* VZn2Ga in #123, spin polarization neglected: r2SCAN+rVV10 volume per atom 13.5 A^3/atom